Simulation summary

1. hexagonal La₂O₃ [P3̄m1], hafnium dopant on a lanthanum site paired with a fluorine dopant on an oxygen site, most stable configuration of each charge state: HSE06 hybrid DFT (remark: not checked against measurements) P_min (q = +2, E_F at VBM), lowest principal value of the elastic dipole tensor P_ij (P > 0 for expansion) -6.7 eV, middle of the three eigenvalues of the elastic dipole P, charge state q = +2, Fermi level pinned at the VBM, P > 0 for expansion -5.0 eV, most positive principal value of the elastic dipole tensor for charge state +2, Fermi level pinned at the VBM (positive for an expansive defect) -1.6 eV
2. cubic BAs, interstitial silicon, in the lowest-energy configuration along its migration path: DFT (PBEsol) (remark: a rival form or path lies close; not checked against measurements) lowest principal value of the force dipole tensor at defect charge q = 0 (positive when it dilates the crystal) 14.6 eV, middle principal value of the elastic dipole tensor P_ij at q = 0 (positive = expands the crystal) 19.5 eV, largest principal value of the elastic dipole tensor in charge state 0 (positive for lattice expansion) 36.0 eV
3. cubic BN, sulfur dopant on a nitrogen site paired with a carbon dopant on a boron site, most stable configuration of each charge state: r2SCAN meta-GGA (remark: the pair may not be bound; not checked against measurements) P_min (q = +2, E_F at VBM), lowest principal value of the elastic dipole tensor P_ij (P > 0 for expansion) 20.9 eV, middle of the three eigenvalues of the elastic dipole P, charge state q = +2, Fermi level pinned at the VBM, P > 0 for expansion 21.2 eV, most positive principal value of the elastic dipole tensor for charge state +2, Fermi level pinned at the VBM (positive for an expansive defect) 21.2 eV
4. zinc-blende GaAs, tellurium dopant on an arsenic site paired with a beryllium dopant on a gallium site, most stable configuration of each charge state: r2SCAN meta-GGA lowest principal value of the force dipole tensor at defect charge q = 0 (positive when it dilates the crystal) -0.2 eV, middle principal value of the elastic dipole tensor P_ij at q = 0 (positive = expands the crystal) -0.2 eV, largest principal value of the elastic dipole tensor in charge state 0 (positive for lattice expansion) 0.1 eV
5. wurtzite AlN [P6₃mc], sulfur dopant on a nitrogen site paired with a hafnium dopant on an aluminum site, most stable configuration of each charge state: r2SCAN meta-GGA (remark: not checked against measurements) lowest principal value of the force dipole tensor at defect charge q = 0 (positive when it dilates the crystal) 25.9 eV, middle principal value of the elastic dipole tensor P_ij at q = 0 (positive = expands the crystal) 28.8 eV, largest principal value of the elastic dipole tensor in charge state 0 (positive for lattice expansion) 28.8 eV
6. wurtzite GaN [P63mc], interstitial Mo, in the lowest form on its migration path: DFT (PBEsol) (remark: a rival form or path lies close; the supercell may bias an open shell's anisotropy; not checked against measurements) P_min (q = +2, E_F at VBM), lowest principal value of the elastic dipole tensor P_ij (P > 0 for expansion) 14.7 eV, middle of the three eigenvalues of the elastic dipole P, charge state q = +2, Fermi level pinned at the VBM, P > 0 for expansion 22.9 eV, most positive principal value of the elastic dipole tensor for charge state +2, Fermi level pinned at the VBM (positive for an expansive defect) 27.8 eV
7. beta-Ga₂O₃, tin dopant on a gallium site paired with a lithium dopant on a gallium site, most stable configuration of each charge state: DD-r2SCAN (remark: the supercell may bias an open shell's anisotropy; not checked against measurements) P_min (q = +1, E_F at VBM), lowest principal value of the elastic dipole tensor P_ij (P > 0 for expansion) 7.8 eV, middle of the three eigenvalues of the elastic dipole P, charge state q = +1, Fermi level pinned at the VBM, P > 0 for expansion 9.2 eV, most positive principal value of the elastic dipole tensor for charge state +1, Fermi level pinned at the VBM (positive for an expansive defect) 13.5 eV
8. monoclinic HfO2 [P21/c], Ca on Hf's site next to interstitial H, in its lowest form at each charge: HSE06 hybrid DFT (remark: the pair may not be bound; not checked against measurements) P_min (q = -3, E_F at VBM), lowest principal value of the elastic dipole tensor P_ij (P > 0 for expansion) 8.2 eV, middle of the three eigenvalues of the elastic dipole P, charge state q = -3, Fermi level pinned at the VBM, P > 0 for expansion 13.3 eV, most positive principal value of the elastic dipole tensor for charge state -3, Fermi level pinned at the VBM (positive for an expansive defect) 24.4 eV
9. α-Al2O3 [R-3c], Zn on Al's site next to interstitial H, in its lowest form at each charge: HSE06 hybrid DFT (remark: not checked against measurements) lowest principal value of the force dipole tensor at defect charge q = 0 (positive when it dilates the crystal) 7.2 eV, middle principal value of the elastic dipole tensor P_ij at q = 0 (positive = expands the crystal) 13.0 eV, largest principal value of the elastic dipole tensor in charge state 0 (positive for lattice expansion) 15.7 eV
10. β-SiC, interstitial palladium, in the lowest-energy configuration along its migration path: HSE06 hybrid DFT (remark: not checked against measurements) P_min (q = +1, E_F at VBM), lowest principal value of the elastic dipole tensor P_ij (P > 0 for expansion) 19.7 eV, middle of the three eigenvalues of the elastic dipole P, charge state q = +1, Fermi level pinned at the VBM, P > 0 for expansion 23.7 eV, most positive principal value of the elastic dipole tensor for charge state +1, Fermi level pinned at the VBM (positive for an expansive defect) 36.4 eV
11. bixbyite In₂O₃ [Ia3̄], nitrogen dopant on an oxygen site paired with a molybdenum dopant on an indium site, most stable configuration of each charge state: HSE06 hybrid DFT (remark: the supercell may bias an open shell's anisotropy; not checked against measurements) P_min (q = +1, E_F at VBM), lowest principal value of the elastic dipole tensor P_ij (P > 0 for expansion) -5.3 eV, middle of the three eigenvalues of the elastic dipole P, charge state q = +1, Fermi level pinned at the VBM, P > 0 for expansion -4.1 eV, most positive principal value of the elastic dipole tensor for charge state +1, Fermi level pinned at the VBM (positive for an expansive defect) -2.9 eV
12. rhombohedral LaAlO3 [R-3c], N on O's site next to a vacancy of Al, in its lowest form at each charge: DD-r2SCAN (remark: rough, as the host's stress is far from linear; the supercell may bias an open shell's anisotropy; not checked against measurements) P_min (q = +1, E_F at VBM), lowest principal value of the elastic dipole tensor P_ij (P > 0 for expansion) 2.4 eV, middle of the three eigenvalues of the elastic dipole P, charge state q = +1, Fermi level pinned at the VBM, P > 0 for expansion 4.3 eV, most positive principal value of the elastic dipole tensor for charge state +1, Fermi level pinned at the VBM (positive for an expansive defect) 14.2 eV
13. diamond (C), tin on a lattice site paired with boron on a lattice site, most stable configuration of each charge state: DD-r2SCAN lowest principal value of the force dipole tensor at defect charge q = 0 (positive when it dilates the crystal) 42.4 eV, middle principal value of the elastic dipole tensor P_ij at q = 0 (positive = expands the crystal) 55.9 eV, largest principal value of the elastic dipole tensor in charge state 0 (positive for lattice expansion) 55.9 eV
14. C-type Sc₂O₃, nitrogen dopant on an oxygen site paired with an aluminum dopant on a scandium site, most stable configuration of each charge state: r2SCAN meta-GGA (remark: the supercell may bias an open shell's anisotropy; not checked against measurements) lowest principal value of the force dipole tensor at defect charge q = 0 (positive when it dilates the crystal) -8.7 eV, middle principal value of the elastic dipole tensor P_ij at q = 0 (positive = expands the crystal) -7.3 eV, largest principal value of the elastic dipole tensor in charge state 0 (positive for lattice expansion) -4.3 eV
15. rutile GeO₂, nitrogen dopant on an oxygen site paired with an arsenic dopant on a germanium site, most stable configuration of each charge state: DD-r2SCAN (remark: not checked against measurements) lowest principal value of the force dipole tensor at defect charge q = 0 (positive when it dilates the crystal) 0.2 eV, middle principal value of the elastic dipole tensor P_ij at q = 0 (positive = expands the crystal) 0.5 eV, largest principal value of the elastic dipole tensor in charge state 0 (positive for lattice expansion) 1.7 eV
16. HfZrO4 [Pc], C on O's site next to Y on Zr's site, an ordered alloy, in its lowest form at each charge: HSE06 hybrid DFT (remark: the supercell may bias an open shell's anisotropy; not checked against measurements) P_min (q = +2, E_F at VBM), lowest principal value of the elastic dipole tensor P_ij (P > 0 for expansion) 10.9 eV, middle of the three eigenvalues of the elastic dipole P, charge state q = +2, Fermi level pinned at the VBM, P > 0 for expansion 16.6 eV, most positive principal value of the elastic dipole tensor for charge state +2, Fermi level pinned at the VBM (positive for an expansive defect) 23.6 eV
17. alpha-quartz SiO2 [P3221], Hf on Si's site next to Zr on Si's site, in its lowest form at each charge: DD-r2SCAN (remark: the supercell may bias an open shell's anisotropy; depends on the cell's size; not checked against measurements) P_min (q = +1, E_F at VBM), lowest principal value of the elastic dipole tensor P_ij (P > 0 for expansion) -5.0 eV, middle of the three eigenvalues of the elastic dipole P, charge state q = +1, Fermi level pinned at the VBM, P > 0 for expansion 3.4 eV, most positive principal value of the elastic dipole tensor for charge state +1, Fermi level pinned at the VBM (positive for an expansive defect) 14.7 eV
18. zinc-blende ZnS [F4̄3m], chlorine dopant on a sulfur site paired with a silver dopant on a zinc site, most stable configuration of each charge state: r2SCAN meta-GGA (remark: not checked against measurements) P_min (q = +1, E_F at VBM), lowest principal value of the elastic dipole tensor P_ij (P > 0 for expansion) 3.6 eV, middle of the three eigenvalues of the elastic dipole P, charge state q = +1, Fermi level pinned at the VBM, P > 0 for expansion 7.4 eV, most positive principal value of the elastic dipole tensor for charge state +1, Fermi level pinned at the VBM (positive for an expansive defect) 9.0 eV
19. cubic Y₂O₃, interstitial nickel, in the lowest-energy configuration along its migration path: DFT (PBEsol) (remark: the supercell may bias an open shell's anisotropy; not checked against measurements) P_min (q = +2, E_F at VBM), lowest principal value of the elastic dipole tensor P_ij (P > 0 for expansion) 2.8 eV, middle of the three eigenvalues of the elastic dipole P, charge state q = +2, Fermi level pinned at the VBM, P > 0 for expansion 2.8 eV, most positive principal value of the elastic dipole tensor for charge state +2, Fermi level pinned at the VBM (positive for an expansive defect) 9.4 eV
20. zinc-blende ZnTe, interstitial hydrogen paired with a phosphorus dopant on a tellurium site, most stable configuration of each charge state: DD-r2SCAN (remark: the pair may not be bound; not checked against measurements) P_min (q = -2, E_F at VBM), lowest principal value of the elastic dipole tensor P_ij (P > 0 for expansion) -5.1 eV, middle of the three eigenvalues of the elastic dipole P, charge state q = -2, Fermi level pinned at the VBM, P > 0 for expansion -3.9 eV, most positive principal value of the elastic dipole tensor for charge state -2, Fermi level pinned at the VBM (positive for an expansive defect) -3.1 eV
21. cubic AlAs, interstitial sulfur, in the lowest-energy configuration along its migration path: r2SCAN meta-GGA (remark: not checked against measurements) lowest principal value of the force dipole tensor at defect charge q = 0 (positive when it dilates the crystal) 3.7 eV, middle principal value of the elastic dipole tensor P_ij at q = 0 (positive = expands the crystal) 7.9 eV, largest principal value of the elastic dipole tensor in charge state 0 (positive for lattice expansion) 18.1 eV
22. ZrSiO₄ [I4₁/amd], phosphorus dopant on a silicon site paired with a nitrogen dopant on an oxygen site, most stable configuration of each charge state: r2SCAN meta-GGA (remark: not checked against measurements) lowest principal value of the force dipole tensor at defect charge q = 0 (positive when it dilates the crystal) -3.8 eV, middle principal value of the elastic dipole tensor P_ij at q = 0 (positive = expands the crystal) 0.4 eV, largest principal value of the elastic dipole tensor in charge state 0 (positive for lattice expansion) 0.6 eV
23. diamond cubic Si [Fd-3m], In on Si's site next to S on Si's site, in its lowest form at each charge: DD-r2SCAN P_min (q = +1, E_F at VBM), lowest principal value of the elastic dipole tensor P_ij (P > 0 for expansion) 6.1 eV, middle of the three eigenvalues of the elastic dipole P, charge state q = +1, Fermi level pinned at the VBM, P > 0 for expansion 6.7 eV, most positive principal value of the elastic dipole tensor for charge state +1, Fermi level pinned at the VBM (positive for an expansive defect) 6.7 eV
24. monoclinic ZrO₂, tantalum dopant on a zirconium site paired with a germanium dopant on a zirconium site, most stable configuration of each charge state: DD-r2SCAN (remark: not checked against measurements) P_min (q = -1, E_F at VBM), lowest principal value of the elastic dipole tensor P_ij (P > 0 for expansion) 1.8 eV, middle of the three eigenvalues of the elastic dipole P, charge state q = -1, Fermi level pinned at the VBM, P > 0 for expansion 3.4 eV, most positive principal value of the elastic dipole tensor for charge state -1, Fermi level pinned at the VBM (positive for an expansive defect) 9.9 eV